Computed values

## Na2CdSnSe4 [C2/m, no. 12], (010) facet, 9.9 Å film
revPBE results
IP: 4.72 eV

## Si3GeSn2 [Imm2, no. 44], (100) facet, 6.2 Å film, hydrogen-capped
HSE06@PBE results
calculated band gap: 1.67 eV

## CoPtSi2 [Pmc21, no. 26], (010) facet, 5.9 Å film
LDA results
WF: 4.77 eV

## SnSiGe2 [R3m], neutral Si-on-Ge antisite (next to 3 Si and 1 Sn), 28-atom cell
GGA-PBEsol results
density of states within about 0.4 eV of the Fermi energy: 0.082 states/eV per atom